Computed values

compound  case  method  remark  result
amorphous InGaZnO_x (In/Ga/Zn molar ratio 4/1/1)  O atom (bonded to 3 In and 1 Ga; 2.83 Å from the defect) at an O vacancy (charge +2; the missing O was bonded to 3 In and 1 Zn; nearest metals In at 2.4 Å, In at 2.4 Å, In at 2.5 Å, Zn at 2.5 Å and Zn at 3.2 Å)  r2SCAN meta-GGA  not checked against measurements; a learned potential made the glass; without the cell's charged background, about 0.2 eV higher per unit of positive charge; with the core hole its sign may differ  O 1s XPS binding energy shift (initial-state approximation) referenced to the mean of all O sites in the defect-free film 0.26 eV; initial-state ΔBE(O 1s) vs. the same atom without the defect 0.12 eV
F-covered Ge(100) at 9.4 F atoms/nm², starting from the clean p(2×2) buckled-dimer surface  removal of one surface atom as GeF4(g), 1.28 nm² cell  HSE06//r2SCAN+rVV10  not checked against measurements; a rebuilt layer, which a real surface needn't reach; an upper bound  ΔE_removal at the most favorable site found, with any ligands drawn from the surface 1.71 eV
the reaction MoO2I2(g) + 2 H2(g) → Mo(s) + I2(g) + 2 H2O(g)  -  ωB97M-V with measured sublimation enthalpies  this method missed its lab check  298 K reaction enthalpy -1.05 eV
α-cristobalite SiO2(101) slab bearing 4.9 single silanols (≡Si-OH) per square nanometer of surface  band of the Si-O stretch of OH bonded to Si (mixed with the motion of the slab's own bonds; the 2nd highest in wavenumber of 3 such; one mode per cell) at the reacting site after the step O-H* + Si(nPr)(OMe)3 → O-Si(nPr)(OMe)2* + MeOH, 1.6 nm² cell  DFT (PBEsol)  the product may have lower forms  bond length averaged over the stretching bonds 1.629 Å
dissociation of adsorbed CH3CNHCH3 into adsorbed CH3CNHCH2 and H on Ru(10-15)  -  optB88-vdW//rev-vdW-DF2  not checked against measurements  reaction energy relative to isolated adsorbed species, without coadsorbate interactions -0.23 eV
Cu2O(100) with a bridging OH density of 5.6 nm⁻², as a model of the native oxide on Cu  reaction HfCp(NMe2)3 → Hf(C5H5)(NMe2)2* + NMe2* (with further changes of bonds; HfCp(NMe2)3 = (cyclopentadienyl)tris(dimethylamido)hafnium), 1.43 nm² cell  HSE06-D3(BJ)//r2SCAN+rVV10  r2SCAN+rVV10 missed its lab check on barriers; a lower path may exist  activation barrier relative to the adsorbed state 0.76 eV; TS energy relative to separated reactants -0.58 eV
EtSH adsorbed on amorphous InGaZnO4 with 6.9 OH per nm²  coverage 0.86 per nm², intact  r2SCAN+rVV10  one small patch, and a learned potential made the glass; the surface is metastable, as it has a lower form  shortest bond length between an S atom of the adsorbate and an Ga atom of the surface 2.65 Å; shortest hydrogen bond donated by the adsorbate's S-H group, H···O distance 1.99 Å; largest S-H bond length change, adsorbed minus free molecule 0.013 Å
reaction Cu(cod)* → Cu(cyclo[CH2CH2CHCHCH2CHCHCH])* + H* on Cu(111)  cod: 1,5-cyclooctadiene  optB88-vdW//rev-vdW-DF2  this method puts whole depositions too far uphill  reaction energy relative to isolated adsorbed species, without coadsorbate interactions 0.91 eV
Cl on O's site in amorphous In-Ga oxide (In:Ga = 1:2)  at an O site originally bonded to Ga at 1.87 Å, Ga at 1.88 Å, Ga at 2.04 Å  HISS  a learned potential made the glass; not checked against measurements; one site in one model  (+/-) charge transition level below the CBM -0.47 eV
amorphous InGaZnO_x (In/Ga/Zn molar ratio 2/2/1)  O atom (of a hydroxyl; neighbours Ga at 1.93 Å (which has 4 O), Zn at 2.05 Å (4 O), In at 2.24 Å (6 O); H at 0.980 Å; 0.98 Å from the defect) at interstitial H (charge +1; as a hydroxyl; nearest metals Ga at 2.4 Å, Zn at 2.6 Å, In at 2.7 Å, Ga at 2.8 Å and In at 2.9 Å)  LAK ΔSCF on r2SCAN geometries  a learned potential made the glass; without the cell's charged background, about 0.2 eV higher per unit of positive charge  O 1s binding energy relative to the average for oxygen in the defect-free film 2.10 eV
SrTiO3 (perovskite, 4 f.u.) with 1 Sc-for-Ti and 1 Nb-for-Ti substitutions  lowest arrangement found, stress-free, space group P1  r2SCAN+rVV10  not checked against measurements  Ti effective coordination number 5.8; maximum Ti displacement from the ideal position 0.09 Å; mean Sc–X distance (X = bonded atom) 2.076 Å; length of the shortest bond to any scandium atom 2.070 Å; Sc effective coordination number 6; maximum Sc displacement from the ideal position 0.02 Å
hydroxylated monoclinic HfO2(-111), with 2.3 terminal OH and 2.3 bridging OH per nm²  reacted HCOOH (split into CHO2 (on Hf) and H (on O)), coverage 0.76 per nm²  r2SCAN on r2SCAN+rVV10 geometries  other products may be lower  vacuum-level shift upon adsorption (vs. the adsorbate-free surface) -0.41 eV
amorphous In-Ga-Zn oxide (In:Ga:Zn = 1:2:1)  Ga atom (bonded to 5 O at 1.82 to 2.14 Å), defect-free, quenched sample 3  LAK on r2SCAN geometries  such values missed their lab check; a learned potential made the glass  ⁷¹Ga quadrupolar coupling constant C_Q -25.8 MHz
clean (-111) face of ZrO2 in the monoclinic phase  etch step PF3(g) → F (on 1 Zr) + PF2 (on 1 O and 2 Zr) (PF3 breaking its P-F bond), 1.33 nm² cell  RPBE//r2SCAN+rVV10  not checked against measurements; the path starts from an adduct  adsorption energy E_ads before reaction (negative = exothermic) -0.10 eV
gas-phase reaction POCl3 → PCl3 + O  -  PBE0-D3(BJ)  not checked against measurements  BDE_298 503.5 kJ mol⁻¹; ΔS(298 K, 1 bar) for the reaction 148 J/(mol K)
Al on B's site in free-standing monolayer h-BN  -  r2SCAN+rVV10  depends on the cell's size; a lower bound, as the guest's own compounds aren't counted; not checked against measurements  neutral defect formation energy (B-rich, Al from fcc Al) 2.61 eV; neutral defect formation energy (N-rich, Al from fcc Al) -0.08 eV
Si(110) surface with each topmost Si atom bonded to one H atom  etch step (*Si)(*SiH)2Si(OH) + H2O(g) + NH3(g) → (*Si)(*SiH)Si(OH)2 + *SiH2 + NH3(g) (H2O breaking the Si-Si chain bond, with NH3 as the proton's relay), 1.25 nm² cell  r2SCAN+rVV10  not checked against measurements  ΔE_ads of the co-adsorbed reactant pair (negative if favorable) -0.96 eV; E_rxn (non-interacting products minus non-interacting reactants) 0.22 eV; reaction energy from separated reactants to separated products at the most favorable site found 0.10 eV; reaction energy from separated reactants to adsorbed products -0.34 eV; energy required to desorb the volatile reaction product 0.55 eV
amorphous Al2O3  reaction Al-O + H2 → Al-H + H-O of one molecule with one Al-O bond, at one 1.79 Å bond picked as typical, with the attacked Al bonded to 5 O, and the leaving O to 3 Al at angles of 121° and 129° to the bond  r2SCAN+rVV10  this method missed its lab check on reaction energies; a learned potential made the glass; other bonds change too; the search is unsure in glasses with a metal; the attacked bond doesn't fully break  Gibbs free energy of reaction at 25 °C with each gas at 1 bar 2.53 eV; Gibbs free energy of reaction at 400 °C with each gas at 1 bar 3.03 eV; Gibbs free energy of reaction at 900 °C with each gas at 1 bar 3.70 eV
InAs (F-43m) with 6.25% of the As atoms replaced by Te (1.1×10²¹ cm⁻³)  periodic array of neutral dopants, at the undoped r2SCAN+rVV10 lattice, no spin-orbit coupling  TASK on r2SCAN geometries  not checked against measurements; the sampled k-points may miss some valleys  height of the Fermi level above the conduction band bottom 1.361 eV
peroxy linkage formed by self-trapped holes (charge state +2) in an amorphous oxide of In and Zn in the atomic ratio 2:1  on atoms within a few Å of an O site at the top of the valence band, originally bonded to Zn at 1.98 Å, Zn at 1.98 Å, In at 2.09 Å, In at 2.21 Å  r2SCAN meta-GGA  a learned potential made the glass; not checked against measurements, and a related check on crystals missed; one site in one model; the holes would rather be in the valence band  (2+/0) charge transition level below the CBM 1.05 eV; (2+/0) charge transition level above the VBM -0.33 eV
(111) surface of TiN with a full oxygen overlayer where the next nitrogen layer would lie and hydrogen on every third oxygen atom  surface O atom (bonded to 3 Ti; 0.1 Å below the adsorbate-free surface's top heavy atom) beside the adsorbed product of the step O-H* + MoO2Cl2 → O-MoO2Cl* + HCl, coverage 1.08 per nm²  r2SCAN ΔSCF on r2SCAN+rVV10 geometries  its lab check passed, but had no case like this; an idealized termination; the product may have lower forms  Fermi-referenced O 1s XPS binding energy calibrated to a single measured peak 530.11 eV
surface reaction WF6(ads) + SiI3(ads) → WF5(ads) + SiFI3(ads) on Si-terminated tetragonal WSi2(112)  -  r2SCAN+rVV10//rev-vdW-DF2  the same calculation in rev-vdW-DF2 missed its lab check; DFT didn't follow the whole path; further bonds break past the saddle  ETS − EIS, with the reactants adsorbed separately as the initial state 1.24 eV
polar o-HfO2 with 18.8% of the cations replaced by Ce  stress-free, one quasi-random Hf26Ce6O64 cell, uniform polarization reversal with oxygen crossing the cation planes, through Pbcm  HSE06 on r2SCAN+rVV10 geometries  -  theoretical Eg (at the transition state) 3.52 eV
porous organosilicate glass (SiCOH) with a CH3:Si ratio of 2:3 (Si27C18O45H54 model)  one HCl molecule  rev-vdW-DF2 on r2SCAN+rVV10 geometries  not checked against measurements; the glass is a bond-switching model; in some cells a lower path may be missing, or the top is approximate, as no saddle converged, or the gas only turns or shifts at the saddle  activation energy for permeation, from the gas phase to the top of the easiest path through the glass (median of 5 cells) -0.22 eV; migration barrier from the lowest-energy site to the highest saddle point on the most favorable path through the glass, median across 5 simulation cells 0.21 eV